| Crystal | Symmetry | Case | Theory | Remark | WF [eV] |
|---|---|---|---|---|---|
| CoNi₂Si₆ | C2/m | (100) slab, 5.7 Å thick film | DFT-PBEsol | - | 5.01 |
| Ba₂Sc₂Sb₂P | I4/mmm | (100) slab, 4.9 Å thick film | DFT-r2SCAN | - | 2.16 |
| RuIr | I4₁/amd | (110) slab, 9.4 Å thick film | vdW-DF-cx | - | 4.96 |
| Hf2ZrNbN4 | R-3m | (11-20) surface, 7.9 Å film | MS-B86bl | - | 3.21 |
| CrMo₃C₂N₂ | P3m1 | (112̄0) slab, 4.2 Å thick film | DFT-HSE06 | - | 4.19 |
| CaPd₂PAs | I4mm | (100) slab, 4.2 Å thick film | DFT-PBEsol | - | 3.99 |
| Sr₄RhAg | C2/c | (010) slab, 14.4 Å thick film | r2SCAN+D3(BJ)-ATM | - | 2.64 |
| LaCoSb₂ | P4/nmm | (101) slab, 11.9 Å thick film | DFT-r2SCAN | - | 4.30 |
| VMoRu | P4/nmm | (100) slab, 4.5 Å thick film | DFT-PBEsol | - | 4.21 |
| Sc₂Cu₂In | P4/mbm | (100) slab, 3.6 Å thick film | DFT-PBEsol | - | 3.48 |
| Pd₈AuIn₂ | Immm | (001) slab, 12.0 Å thick film | DFT-r2SCAN | - | 4.75 |
| YFeSi | P4/nmm | (100) slab, 10.0 Å thick film | AM05 | - | 3.10 |
| LaSc5Zn4 | - | (101) film, about 10 Å thick (on the ordered crystal's own axes), with Mg for the outermost Sc | HISS | - | 3.53 |
| Ge2Te3 | R-3m | (11-20) surface, 6.1 Å film | mBEEF | - | 5.15 |
| NiHfAs₂ | P4/nmm | (100) slab, 7.6 Å thick film | DFT-PBEsol | - | 4.53 |
| YTe₂ | - | slab cut parallel to the (100) plane, thickness ≈ 11 Å, Se substituted for the outermost Te | BEEF-vdW | - | 5.83 |
| CaLaPd₄Ge₂ | P6̄m2 | (112̄0) slab, 4.3 Å thick film | DFT-HSE06 | - | 3.44 |
| ThPtAl | P6̄2m | (101̄0) slab, 12.5 Å thick film | DFT-HSE06 | - | 3.01 |
| PtAg₂Cu₃ | Pmmm | (110) slab, 4.4 Å thick film | r2SCAN+SOC | doubtful | 4.88 |
| RhCuSe₄ | P2/m | (100) slab, 19.2 Å thick film | r2SCAN+SOC | - | 5.94 |
| CaIrO3 | R-3 | (0001) surface, 9.7 Å film | PBEsol+SOC | doubtful | 4.78 |
| Pt₂SnBi | Pmmn | (001) slab, 14.8 Å thick film | DFT-r2SCAN | - | 4.24 |
| PdSnSe₃ | P2₁/m | atomically thin sheet, thickness 1 layer | r2SCAN+D3(BJ)-ATM | - | 5.24 |
| La2Ir2Pt2P3 | I-4m2 | (100) surface, 8.2 Å film | DFT-HSE06 | - | 4.07 |